{"compound": "perovskite BaTiO3", "system": "(110) film at 0% biaxial strain, space group R3m", "method": "r2SCAN+rVV10", "remark": "not checked against measurements", "mean bond length of Ba [Å]": 2.831, "shortest bond of Ba [Å]": 2.770, "effective coordination number of Ba": 11.9, "largest displacement of Ba from its ideal site [Å]": 0.10, "mean bond length of Ti [Å]": 1.952, "shortest bond of Ti [Å]": 1.878}
{"compound": "Ba-substituted perovskite SrTiO3 (3 Ba on Sr sites per 4 formula units)", "system": "lowest arrangement found, (001) film at -3% biaxial strain, space group P4mm", "method": "r2SCAN+rVV10", "remark": "not checked against measurements; for one orientation of the dopants", "mean bond length of Ba [Å]": 2.795, "shortest bond of Ba [Å]": 2.733, "effective coordination number of Ba": 11.6, "largest displacement of Ba from its ideal site [Å]": 0.15, "mean bond length of Sr [Å]": 2.752, "shortest bond of Sr [Å]": 2.665}
{"compound": "Ca-substituted perovskite BaTiO3 (4 Ca on Ba sites per 8 formula units)", "system": "one quasi-random cell, stress-free, space group Pmm2", "method": "r2SCAN+rVV10", "remark": "not checked against measurements", "mean bond length of Ba [Å]": 2.788, "shortest bond of Ba [Å]": 2.633, "effective coordination number of Ba": 11.0, "largest displacement of Ba from its ideal site [Å]": 0.13, "mean bond length of Ca [Å]": 2.563, "shortest bond of Ca [Å]": 2.374}
{"compound": "Ba-substituted perovskite SrTiO3 (1 Ba on Sr sites per 4 formula units)", "system": "(001) film clamped to the lattice of LaNiO3, space group Cmm2", "method": "r2SCAN+rVV10", "remark": "not checked against measurements; for one orientation of the dopants", "mean bond length of Ba [Å]": 2.758, "shortest bond of Ba [Å]": 2.669, "effective coordination number of Ba": 11.4, "largest displacement of Ba from its ideal site [Å]": 0.11, "mean bond length of Sr [Å]": 2.717, "shortest bond of Sr [Å]": 2.557}
{"compound": "Ba-substituted perovskite SrHfO3 (6 Ba on Sr sites per 8 formula units)", "system": "SG P2/m, 1 SQS cell, unstressed", "method": "r2SCAN+rVV10", "remark": "not checked against measurements; its symmetry isn't settled", "mean bond length of Ba [Å]": 2.920, "shortest bond of Ba [Å]": 2.814, "effective coordination number of Ba": 11.5, "largest displacement of Ba from its ideal site [Å]": 0.02, "mean bond length of Sr [Å]": 2.869, "shortest bond of Sr [Å]": 2.730}
{"compound": "Zr-substituted perovskite BaTiO3 (5 Zr on Ti sites per 8 formula units)", "system": "one quasi-random cell, stress-free, space group Amm2", "method": "r2SCAN+rVV10", "remark": "not checked against measurements; functionals give different space groups", "mean bond length of Ba [Å]": 2.917, "shortest bond of Ba [Å]": 2.828, "effective coordination number of Ba": 11.9, "largest displacement of Ba from its ideal site [Å]": 0.09, "mean bond length of Ti [Å]": 1.942, "shortest bond of Ti [Å]": 1.832}
{"compound": "perovskite BaTiO3 with 7 Sn for Ti in 8 formula units", "system": "one quasi-random cell, stress-free, space group Pm-3m", "method": "r2SCAN+rVV10", "remark": "not checked against measurements", "mean bond length of Ba [Å]": 2.902, "shortest bond of Ba [Å]": 2.883, "effective coordination number of Ba": 12.0, "largest displacement of Ba from its ideal site [Å]": 0.02, "mean bond length of Sn [Å]": 2.059, "shortest bond of Sn [Å]": 2.048}
{"compound": "Ba2SnO4 member of the Ruddlesden-Popper homologous series", "system": "I4/mmm, stress-free", "method": "r2SCAN+rVV10", "remark": "not checked against measurements", "mean bond length of Ba [Å]": 2.839, "shortest bond of Ba [Å]": 2.627, "effective coordination number of Ba": 8.7, "largest displacement of Ba from its ideal site [Å]": 0.05, "mean bond length of Sn [Å]": 2.070, "shortest bond of Sn [Å]": 2.067}
{"compound": "Ba-substituted perovskite SrTiO3 (3 Ba on Sr sites per 8 formula units)", "system": "one SQS realization, zero-stress geometry, s.g. Cm", "method": "r2SCAN+rVV10", "remark": "not checked against measurements", "mean bond length of Ba [Å]": 2.815, "shortest bond of Ba [Å]": 2.747, "effective coordination number of Ba": 11.9, "largest displacement of Ba from its ideal site [Å]": 0.06, "mean bond length of Sr [Å]": 2.759, "shortest bond of Sr [Å]": 2.678}
{"compound": "perovskite BaTiO3 with 2 Y for Ti and 1 O vacancy in 8 formula units", "system": "lowest arrangement found, stress-free, space group P1", "method": "r2SCAN+rVV10", "remark": "not checked against measurements", "mean bond length of Ba [Å]": 2.883, "shortest bond of Ba [Å]": 2.730, "effective coordination number of Ba": 11.0, "largest displacement of Ba from its ideal site [Å]": 0.21, "mean bond length of Y [Å]": 2.234, "shortest bond of Y [Å]": 2.196}
{"compound": "perovskite BaTiO3 with 1 Ga and 1 Nb both substituting for Ti per 8 formula units", "system": "energetically most favorable arrangement found, stress-free monoclinic cell (Cm)", "method": "r2SCAN+rVV10", "remark": "not checked against measurements", "mean bond length of Ba [Å]": 2.833, "shortest bond of Ba [Å]": 2.756, "effective coordination number of Ba": 11.9, "largest displacement of Ba from its ideal site [Å]": 0.11, "mean bond length of Ti [Å]": 1.957, "shortest bond of Ti [Å]": 1.848}
{"compound": "Sn-substituted perovskite BaTiO3 (1 Sn on Ti sites per 8 formula units)", "system": "R3m, stress-free", "method": "r2SCAN+rVV10", "remark": "not checked against measurements", "mean bond length of Ba [Å]": 2.841, "shortest bond of Ba [Å]": 2.768, "effective coordination number of Ba": 11.9, "largest displacement of Ba from its ideal site [Å]": 0.10, "mean bond length of Ti [Å]": 1.949, "shortest bond of Ti [Å]": 1.866}